Computed values

compound	theory	C-C distance in the transition state (breaking bond) [Å]	magnitude of the transition state's imaginary frequency (rigid slab) [cm-1]	net Bader charge on the adsorbate in the transition state [e]	zero-point correction to the forward barrier [eV]
breakdown of CHCN already adsorbed on Al/Ru-terminated RuAl(110) into CH* and CN*	rev-vdW-DF2	1.84	495	-1.56	-0.05